Q: What does DFT-PBEsol give for a (10$\bar{1}$0) slab of tantalum nitride (t ≈ 8 Å, outermost Ta atoms replaced with Mo)?
A: The mean density of states in a window of roughly ±0.2 eV centred on E$_{F}$ is 0.593 states/eV per atom, the spin polarization near the Fermi level is -9.74 % and the maximum spin magnetic moment on a single atom is 0.341 Bohr magnetons.

Task: estimate the DFT-PBE result for orthorhombic perovskite calcium ruthenium trioxide(100) surface (film 5.5 angstroms in thickness).
Answer: mean density of states in a window of roughly ±0.2 eV centred on E$_{F}$ 0.669 states/eV per atom

Task: estimate the DFT-PBEsol result for the (11-20) surface of CoNiSi4 (R-3m) (5.7 Å film).
Answer: mean density of states in a window of roughly ±0.2 eV centred on E$_{F}$ 0.584 states/eV per atom

Q: What does DFT-PBE give for the (100) surface of ZrTiSi2 (Pmn21) (5.6 Å film)?
A: The mean density of states in a window of roughly ±0.2 eV centred on E$_{F}$ is 0.545 states/eV per atom.

Q: What does WC give for NbW(100) surface (Cmmm) (film 11.2 angstroms in thickness)?
A: The mean density of states in a window of roughly ±0.2 eV centred on E$_{F}$ is 1.183 states/eV per atom.

Task: estimate the r2SCAN+D3(BJ) result for CuSnO$_{2}$ (P4mm).
Answer: mean density of states in a window of roughly ±0.2 eV centred on E$_{F}$ 0.294 states/eV per atom and average band velocity magnitude at E$_{F}$ 4.387 10⁵ m/s

Task: estimate the DFT (LDA) result for D019 Mg$_{0.25}$Cd$_{0.75}$ (P6$_{3}$/mmc).
Answer: mean density of states in a window of roughly ±0.2 eV centred on E$_{F}$ 0.282 states/eV per atom

Q: What does AM05 give for a (110) film of GeNiSi (about 8 Å thick, with Fe for the outermost Si)?
A: The mean density of states in a window of roughly ±0.2 eV centred on E$_{F}$ is 0.624 states/eV per atom, the spin polarization near the Fermi level is -25.50 % and the maximum spin magnetic moment on a single atom is 2.853 Bohr magnetons.

Task: estimate the DFT (LDA) result for the (010) surface of Mo2AsP (Pmc21) (19.2 Å film).
Answer: mean density of states in a window of roughly ±0.2 eV centred on E$_{F}$ 0.634 states/eV per atom

Q: What does DFT-r2SCAN give for MgCuAl$_{2}$(010) surface (Cmcm) (film 9.2 angstroms in thickness) (remark: doubtful)?
A: The mean density of states in a window of roughly ±0.2 eV centred on E$_{F}$ is 0.369 states/eV per atom.

Q: What does DFT-PBE give for Nb$_{2}$SC MAX phase(11$\bar{2}$0) surface (P6$_{3}$/mmc) (film 6.5 angstroms in thickness)?
A: The mean density of states in a window of roughly ±0.2 eV centred on E$_{F}$ is 0.791 states/eV per atom.

Task: estimate the DFT-PBE result for Al$_{4}$P$_{2}$S$_{3}$(11$\bar{2}$0) surface (P$\bar{6}$m2) (film 15.1 angstroms in thickness).
Answer: mean density of states in a window of roughly ±0.2 eV centred on E$_{F}$ 0.149 states/eV per atom

Q: What does DFT-PBE give for TaWMo(010) surface (Fmm2) (film 4.6 angstroms in thickness)?
A: The mean density of states in a window of roughly ±0.2 eV centred on E$_{F}$ is 1.159 states/eV per atom.

Task: estimate the WC result for HfCoIrSi$_{2}$(110) surface (Cmme) (film 9.5 angstroms in thickness).
Answer: mean density of states in a window of roughly ±0.2 eV centred on E$_{F}$ 0.626 states/eV per atom and maximum spin magnetic moment on a single atom 0.018 Bohr magnetons

Q: What does DFT-PBE give for the (11-20) surface of Pt2NiCuAl5 (P3m1) (4.0 Å film)?
A: The mean density of states in a window of roughly ±0.2 eV centred on E$_{F}$ is 0.529 states/eV per atom.

Q: What does DFT-PBEsol give for MnP-type nickel monosilicide(100) surface (film 7.7 angstroms in thickness)?
A: The mean density of states in a window of roughly ±0.2 eV centred on E$_{F}$ is 0.548 states/eV per atom.

Task: estimate the DFT-r2SCAN result for Pd$_{2}$As(10$\bar{1}$0) surface (P$\bar{6}$2m) (film 5.8 angstroms in thickness).
Answer: mean density of states in a window of roughly ±0.2 eV centred on E$_{F}$ 0.326 states/eV per atom

Task: estimate the DFT-PBEsol result for Fe$_{4}$Co(100) surface (C2/m) (film 6.9 angstroms in thickness) (remark: doubtful).
Answer: mean density of states in a window of roughly ±0.2 eV centred on E$_{F}$ 1.950 states/eV per atom

Task: estimate the DFT-PBEsol result for WC-type molybdenum monocarbide.
Answer: mean density of states in a window of roughly ±0.2 eV centred on E$_{F}$ 0.214 states/eV per atom and average band velocity magnitude at E$_{F}$ 5.639 10⁵ m/s

Task: estimate the PBE+D3 result for CdIn (P4/nmm).
Answer: mean density of states in a window of roughly ±0.2 eV centred on E$_{F}$ 0.398 states/eV per atom

Q: What does DFT-PBEsol give for Cd$_{3}$SSe$_{2}$(10$\bar{1}$0) surface (P$\bar{3}$m1) (film 13.6 angstroms in thickness)?
A: The mean density of states in a window of roughly ±0.2 eV centred on E$_{F}$ is 0.045 states/eV per atom.

Q: What does DFT-PBEsol give for Sc$_{2}$In(11$\bar{2}$0) surface (P6$_{3}$/mmc) (film 5.0 angstroms in thickness)?
A: The mean density of states in a window of roughly ±0.2 eV centred on E$_{F}$ is 1.880 states/eV per atom.

Q: What does DFT-PBEsol give for MoPt2-type VNi$_{2}$(010) surface (film 5.3 angstroms in thickness)?
A: The mean density of states in a window of roughly ±0.2 eV centred on E$_{F}$ is 1.493 states/eV per atom, the spin polarization near the Fermi level is 20.38 % and the maximum spin magnetic moment on a single atom is 1.124 Bohr magnetons.

Task: estimate the DFT (LDA) result for an atomically thin sheet of ordered FeS$_{0.5}$Se$_{0.5}$ (P4mm) (1-layer-thick film).
Answer: mean density of states in a window of roughly ±0.2 eV centred on E$_{F}$ 0.636 states/eV per atom

Q: What does DFT-PBEsol give for the (100) surface of NbNi3 (Pmmn) (6.3 Å film)?
A: The mean density of states in a window of roughly ±0.2 eV centred on E$_{F}$ is 0.510 states/eV per atom.

Task: estimate the PW91 result for AgSe (F$\bar{4}$3m).
Answer: mean density of states in a window of roughly ±0.2 eV centred on E$_{F}$ 0.942 states/eV per atom and average band velocity magnitude at E$_{F}$ 4.789 10⁵ m/s

Q: What does DFT-PBEsol give for the (11-20) surface of WCr2P3 (P-6m2) (7.8 Å film) (remark: doubtful)?
A: The mean density of states in a window of roughly ±0.2 eV centred on E$_{F}$ is 1.134 states/eV per atom.

Q: What does DFT-PBE give for the (100) surface of TaW (Cmmm) (8.1 Å film)?
A: The mean density of states in a window of roughly ±0.2 eV centred on E$_{F}$ is 1.037 states/eV per atom.

Q: What does DFT-PBEsol give for TaVN$_{2}$(11$\bar{2}$0) surface (P$\bar{6}$m2) (film 8.5 angstroms in thickness)?
A: The mean density of states in a window of roughly ±0.2 eV centred on E$_{F}$ is 0.395 states/eV per atom and the spin polarization near the Fermi level is -9.56 %.

Q: What does vdW-DF-cx give for hexagonal antiperovskite NaBa$_{3}$N?
A: The mean density of states in a window of roughly ±0.2 eV centred on E$_{F}$ is 0.703 states/eV per atom.

Task: estimate the DFT-PBE result for the (001) surface of Mo2CoS4 (C2/m) (5.4 Å film).
Answer: mean density of states in a window of roughly ±0.2 eV centred on E$_{F}$ 0.951 states/eV per atom

Task: estimate the DFT-r2SCAN result for tetragonal cesium superoxide(100) surface (film 8.9 angstroms in thickness).
Answer: mean density of states in a window of roughly ±0.2 eV centred on E$_{F}$ 2.166 states/eV per atom